Simulation summary

(10-11) NiCu surface in R-3m, d_slab = 6.4 Å; hybrid DFT (HSE06) (remark: doubtful: it includes the strain energy of another functional's geometry); surface energy γ: 1.33 J m-2
Hf2CN4 in P-3m1, (10-11) surface, 14.2 Å film; r2SCAN+D3(BJ)-ATM; surface energy γ: 1.18 J m-2
(11-20) ZrNi2Sn surface in P63/mmc, d_slab = 10.6 Å; MACE-MPA-0 (machine-learned potential); surface energy γ: 1.64 J m-2
(100) V7Cr surface in I4/mmm, d_slab = 8.3 Å; r2SCAN+rVV10; surface energy γ: 2.98 J m-2
(001) Sc3Zn4Al2 surface in C2/m, d_slab = 21.8 Å; HSE03 (remark: doubtful: it includes the strain energy of another functional's geometry); surface energy γ: 1.23 J m-2
(110) HfTe4 surface in P4/mcc, d_slab = 18.4 Å; vdW-DF-cx (remark: doubtful: it includes the strain energy of another functional's geometry); surface energy γ: 0.35 J m-2
(10-10) Mg6AuBi2 surface in P-62m, d_slab = 19.8 Å; DFT-PBEsol; surface energy γ: 0.52 J m-2
(10-10) beta2-Na2ThF6 surface, d_slab = 15.6 Å; DFT-PBEsol; surface energy γ: 0.26 J m-2
(100) ordered Cd0.8Hg0.2Se surface in I-4m2, d_slab = 8.6 Å; Stillinger-Weber (force field); surface energy γ: 0.73 J m-2
(100) ordered Sc0.5Al0.5N surface in P4/nmm, d_slab = 12.3 Å; PET-MAD-S 1.6 (machine-learned potential); surface energy γ: 2.66 J m-2
(100) Y2InSn2 surface in P4/mbm, d_slab = 15.4 Å; DFT (LDA) (remark: doubtful: it includes the strain energy of another functional's geometry); surface energy γ: 0.97 J m-2
(001) Sc2ZnN surface in Cmcm, d_slab = 6.6 Å; DFT (r2SCAN); surface energy γ: 1.48 J m-2
(010) Y5ZrN6 surface in C2/m, d_slab = 15.3 Å; DFT (r2SCAN); surface energy γ: 2.22 J m-2
(010) V2Pt3Pd surface in Cmmm, d_slab = 11.4 Å; hybrid DFT (HSE06) (remark: doubtful: it includes the strain energy of another functional's geometry); surface energy γ: 1.41 J m-2
(100) scandium niobate surface in C2/m, d_slab = 12.3 Å; DFT (r2SCAN); surface energy γ: 1.10 J m-2
(110) YbPb surface in P4/mmm, d_slab = 10.0 Å; HISS (remark: doubtful: it includes the strain energy of another functional's geometry); surface energy γ: 0.52 J m-2
(0001) indium(I) selenide surface in P63/mmc, d_slab = 16.9 Å; r2SCAN-L (remark: doubtful: it includes the strain energy of another functional's geometry); surface energy γ: 0.14 J m-2
(11-20) Ta3W2Mo surface in P3m1, d_slab = 4.6 Å; hybrid DFT (HSE06) (remark: doubtful: it includes the strain energy of another functional's geometry); surface energy γ: 3.09 J m-2
(110) Hf4MnRh3 surface in P4/mmm, d_slab = 9.1 Å; MACE-MPA-0 (machine-learned potential); surface energy γ: 1.59 J m-2
TaCo3 in I4/mmm, (100) surface, 3.6 Å film; SevenNet-0 (machine-learned potential); surface energy γ: 2.34 J m-2
(110) K2Pd2CoS4 surface in Fmmm, d_slab = 5.3 Å; DFT (LDA) (remark: doubtful: it includes the strain energy of another functional's geometry); surface energy γ: 0.93 J m-2
(100) Ni7GaAs2 surface in I4/mmm, d_slab = 5.4 Å; PET-OMat-S (machine-learned potential) (remark: doubtful: the cells may differ in a second way, such as a distortion that only some of them made, so their differences needn't come from the stated change); surface energy γ: 1.50 J m-2
(100) TaNb2Al9 surface in C2/m, d_slab = 8.5 Å; DFT-PBEsol; surface energy γ: 2.44 J m-2
(11-20) NiSiP2 surface in P3m1, d_slab = 8.6 Å; r2SCAN+rVV10; surface energy γ: 1.17 J m-2